Calculated properties

| formula | space group | system | functional | theoretical minimum direct band gap [eV] |
|---|---|---|---|---|
| SrB₂HfO₆ | R3̄c, No. 167 | with the lattice vectors of BaB₂HfO₆ | DD-PBE0 | 8.177 |
| spinel In₂CdO₄ | Fd3̄m, No. 227 | (111) biaxial strain, ε = +1.2% | DD-RSH-CAM | 3.656 |